According to r2SCAN, orthorhombic ScFeAl in Amm2 (element: Fe) has a span of ⁵⁷Fe chemical isomer shifts among the iron sites of 0.19 mm/s and a ⁵⁷Fe quadrupole splitting of 0.96 mm/s.